Simulation summary

Formula & Case & Theory & Remark & Thermochemical threshold at 0 K [eV] \\
\hline
gas-phase dissociative electron attachment e⁻ + AlEt2Cl → AlEtCl⁻ + C2H5 & - & B2GP-PLYP-D3(BJ)//ωB97X-D3(BJ) & not checked against measurements & 1.73 \\
gas-phase dissociative electron attachment e⁻ + NbCl4(NHMe) → NbCl3(NHMe) + Cl⁻ & - & PBE0-D3(BJ)//ωB97X-D3(BJ) & not checked against measurements & -0.51 \\
the gas-phase ion-pair formation e⁻ + Sn(acac) → Sn⁺ + acac⁻ + e⁻ & acac: acetylacetonato & CCSD(T)//ωB97X-D3(BJ) & not checked against measurements & 7.93 \\
gas-phase dissociative ionization e⁻ + Hmmp → (CH3)2COH + CH2OMe⁺ + 2 e⁻ & parent molecule: 1-methoxy-2-methyl-2-propanol & B2GP-PLYP-D3(BJ)//ωB97X-D3(BJ) & this method's mean absolute error is over its lab check's limit & 10.38 \\
gas-phase ion-pair formation e⁻ + HNsBu2 → NsBu2⁺ (rearranged) + H⁻ + e⁻ & parent molecule: di-sec-butylamine & r2SCAN-D4//ωB97X-D3(BJ) & not checked against measurements & 7.62 \\
the gas-phase dissociative electron attachment e⁻ + Ni(OH)(Me-amd) → Ni(OH)⁻ + Me-amd & Me-amd: N,N'-dimethylacetamidinato & r2SCAN-D4//ωB97X-D3(BJ) & not checked against measurements; a ground state's spin is unsure & 2.60 \\
reaction ReO₂Cl(g) + e⁻ → ReO₂⁺(g) + Cl⁻(g) + e⁻ & - & ωB97M-V//ωB97X-D3(BJ) & not checked against measurements; a ground state's spin is unsure & 10.54 \\
dissociative ionization of gas-phase GaBr₂I by electron impact to give GaBr₂⁺ + I + 2e⁻ & - & r2SCAN-D4//ωB97X-D3(BJ) & not checked against measurements & 10.75 \\
gas-phase ion-pair formation e⁻ + Hf(NH2)3(NMe2) → Hf(NH2)3⁺ + NMe2⁻ + e⁻ & - & B2GP-PLYP-D3(BJ)//ωB97X-D3(BJ) & not checked against measurements & 9.46 \\
gas-phase dissociative electron attachment e⁻ + AlCl(OiPr) → AlCl + OiPr⁻ & - & ωB97M-V//ωB97X-D3(BJ) & not checked against measurements & 0.93 \\
dissociative ionization of gas-phase AlHF by electron impact to give AlH⁺ + F + 2e⁻ & - & CCSD(T)//ωB97X-D3(BJ) & not checked against measurements & 13.56 \\
the gas-phase dissociative ionization e⁻ + FeCl2(CO)3 → FeCl(CO)3⁺ + Cl + 2 e⁻ & - & r2SCAN-D4//ωB97X-D3(BJ) & not checked against measurements; a ground state's spin is unsure & 10.50 \\
dissociative electron capture by BCl₂(OSiH₃) in the gas phase giving BCl₂ + SiH₃O⁻ & - & CCSD(T)//ωB97X-D3(BJ) & not checked against measurements & 3.19 \\
gas-phase dissociative electron attachment e⁻ + LaMeCl2 → LaMeCl⁻ + Cl & - & r2SCAN-D4//ωB97X-D3(BJ) & not checked against measurements & 4.31 \\
SnF + Cl⁺ + 2e⁻ channel in the electron ionization of gas-phase SnFCl & - & CCSD(T)//ωB97X-D3(BJ) & not checked against measurements & 16.92 \\
gas-phase dissociative electron attachment e⁻ + Si2Me6 → SiMe3⁻ + SiMe3 & - & ωB97M-V//ωB97X-D3(BJ) & not checked against measurements & 2.57 \\
gas-phase dissociative ionization e⁻ + SiHEt2 → SiEt2⁺ + H + 2 e⁻ & - & PBE0-D3(BJ)//ωB97X-D3(BJ) & not checked against measurements & 10.18 \\
the gas-phase dissociative ionization e⁻ + Te(SiMe3)Cl → Te(SiMe3)⁺ + Cl + 2 e⁻ & - & B2GP-PLYP-D3(BJ)//ωB97X-D3(BJ) & not checked against measurements & 10.42 \\
AlH₂(AsH₃) + H⁻ channel of DEA to gaseous AlH₃(AsH₃) & - & CCSD(T)//ωB97X-D3(BJ) & not checked against measurements & 2.87 \\
gas-phase dissociative ionization e⁻ + WO2H(OiPr) → WO2H + OiPr⁺ (rearranged) + 2 e⁻ & - & PBE0-D3(BJ)//ωB97X-D3(BJ) & not checked against measurements & 10.68 \\
the gas-phase dissociative electron attachment e⁻ + SbH2(SH) → SbH2⁻ + SH & - & PBE0-D3(BJ)//ωB97X-D3(BJ) & not checked against measurements & 1.22 \\
the gas-phase dissociative electron attachment e⁻ + IrMeF3 → IrF3⁻ + CH3 & - & PBE0-D3(BJ)//ωB97X-D3(BJ) & not checked against measurements; a ground state's spin is unsure & -0.63 \\
dissociative ionization of gas-phase SiF(NH₂)₂ by electron impact to give Si(NH₂)₂⁺ + F + 2e⁻ & - & CCSD(T)//ωB97X-D3(BJ) & not checked against measurements & 12.81 \\
the gas-phase dissociative electron attachment e⁻ + AlCl2(OCH2CF3) → AlCl(OCH2CF3) + Cl⁻ & - & ωB97M-V//ωB97X-D3(BJ) & not checked against measurements & 1.62 \\